Computed values

1. L10 FePd, double counting: fixed, kelvin: 600: r2SCAN+DMFT at 600 K with a fixed double counting smaller of the magnetic-ion shares of the valence and conduction band edge states in DMFT, taken as 0 when no gap exists or a wide band sets it 0.00 %
2. AgGe₂Te₃ (Immm), neutral vacancy on the Ge sublattice (V_Ge), Ge-rich: r2SCAN+rVV10 defect formation enthalpy ΔHf 0.41 eV
3. Nb₃GaC₂ (P6₃/mmc): DFT-r2SCAN volume per atom 13.3 Å³ per atom
4. SnTaNbO6 (Cc), (100) surface: DFT-r2SCAN surface formation energy 0.51 J/m²